DFT results

compound  symmetry  functional  result
BiPdPtO6  #163  r2SCAN  mean Bader effective charge QB of Bi 2.22 e; mean Bader effective charge QB of Pd 1.54 e; mean Bader effective charge QB of Pt 1.74 e; mean Bader effective charge QB of O -0.92 e
SrPa2S6  #162  r2SCAN+rVV10  mean Bader effective charge QB of Sr 1.61 e; mean Bader effective charge QB of Pa 2.37 e; mean Bader effective charge QB of S -1.06 e
NaSbP2S6  #14  r2SCAN  mean Bader effective charge QB of Na 0.89 e; mean Bader effective charge QB of Sb 1.34 e; mean Bader effective charge QB of P 1.35 e; mean Bader effective charge QB of S -0.82 e
C4H12Cl2CoN20  #104  r2SCAN+rVV10  mean Bader effective charge QB of Co 1.18 e; mean Bader effective charge QB of C 1.68 e; mean Bader effective charge QB of N -0.62 e; mean Bader effective charge QB of H 0.50 e; mean Bader effective charge QB of Cl -0.73 e
Sr2CrO3Br  #129  r2SCAN+U+rVV10  mean Bader effective charge QB of Sr 1.57 e; mean Bader effective charge QB of Cr 1.78 e; mean Bader effective charge QB of O -1.38 e; mean Bader effective charge QB of Br -0.78 e
Ni4Zn3In  #166  r2SCAN  mean Bader effective charge QB of Ni -0.27 e; mean Bader effective charge QB of Zn 0.23 e; mean Bader effective charge QB of In 0.39 e
Be2SnSiAs4  #82  r2SCAN  mean Bader effective charge QB of Be 1.57 e; mean Bader effective charge QB of Sn 0.81 e; mean Bader effective charge QB of Si 1.22 e; mean Bader effective charge QB of As -1.29 e
Bi5Zr2O12  C2/m  r2SCAN  mean Bader effective charge QB of Bi 1.99 e; mean Bader effective charge QB of Zr 2.63 e; mean Bader effective charge QB of O -1.27 e
Rb3Pb2PaO6  #164  r2SCAN  mean Bader effective charge QB of Rb 0.83 e; mean Bader effective charge QB of Pb 1.11 e; mean Bader effective charge QB of Pa 2.94 e; mean Bader effective charge QB of O -1.27 e
CsTa(AsO4)2  #12  r2SCAN  mean Bader effective charge QB of Cs 0.92 e; mean Bader effective charge QB of Ta 3.14 e; mean Bader effective charge QB of As 2.87 e; mean Bader effective charge QB of O -1.23 e
MgFePt2  P4/mmm  r2SCAN  mean Bader effective charge QB of Mg 1.61 e; mean Bader effective charge QB of Fe 0.89 e; mean Bader effective charge QB of Pt -1.25 e
Cu2ZnSiSe4  I-42m  r2SCAN  mean Bader effective charge QB of Cu 0.41 e; mean Bader effective charge QB of Zn 0.83 e; mean Bader effective charge QB of Si 2.07 e; mean Bader effective charge QB of Se -0.93 e
Ti12CuSn3  #47  r2SCAN  mean Bader effective charge QB of Ti 0.60 e; mean Bader effective charge QB of Cu -1.83 e; mean Bader effective charge QB of Sn -1.81 e
ZnAuO2  #166  r2SCAN  mean Bader effective charge QB of Zn 1.43 e; mean Bader effective charge QB of Au 0.64 e; mean Bader effective charge QB of O -1.04 e
BaMnPuO6  #163  r2SCAN+U  mean Bader effective charge QB of Ba 1.70 e; mean Bader effective charge QB of Mn 1.99 e; mean Bader effective charge QB of Pu 2.66 e; mean Bader effective charge QB of O -1.06 e
Ba2Sr4Ca5  #12  r2SCAN  mean Bader effective charge QB of Ba 0.52 e; mean Bader effective charge QB of Sr 0.56 e
Sr2AuGa3Al4  #115  r2SCAN  mean Bader effective charge QB of Sr 1.35 e; mean Bader effective charge QB of Au -2.06 e; mean Bader effective charge QB of Ga -1.63 e; mean Bader effective charge QB of Al 1.06 e
Pb(VO)2(PO4)2  #14  r2SCAN+U  mean Bader effective charge QB of Pb 1.57 e; mean Bader effective charge QB of V 2.19 e; mean Bader effective charge QB of P 3.88 e; mean Bader effective charge QB of O -1.37 e
Fe2(TeO3)3 (iron(III) tellurite)  #62  r2SCAN+U  mean Bader effective charge QB of Fe 1.97 e; mean Bader effective charge QB of Te 2.40 e; mean Bader effective charge QB of O -1.24 e
Ba3Lu2UO9  #164  r2SCAN  mean Bader effective charge QB of Ba 1.59 e; mean Bader effective charge QB of Lu 2.16 e; mean Bader effective charge QB of U 2.93 e; mean Bader effective charge QB of O -1.34 e
YSc3Se6  #11  r2SCAN  mean Bader effective charge QB of Y 1.96 e; mean Bader effective charge QB of Sc 1.81 e; mean Bader effective charge QB of Se -1.23 e
C10H8N2O2S  #2  r2SCAN+rVV10  mean Bader effective charge QB of C 0.10 e; mean Bader effective charge QB of H 0.06 e; mean Bader effective charge QB of O -1.26 e; mean Bader effective charge QB of N -0.20 e; mean Bader effective charge QB of S 1.45 e
BiGaIr2S6  #11  r2SCAN  mean Bader effective charge QB of Bi 1.31 e; mean Bader effective charge QB of Ga 1.26 e; mean Bader effective charge QB of Ir 0.60 e; mean Bader effective charge QB of S -0.63 e
C12H8MoN2O4Zn  #11  r2SCAN+rVV10  mean Bader effective charge QB of N -1.35 e; mean Bader effective charge QB of H 0.10 e; mean Bader effective charge QB of Zn 1.39 e; mean Bader effective charge QB of Mo 2.70 e; mean Bader effective charge QB of C 0.17 e; mean Bader effective charge QB of O -1.07 e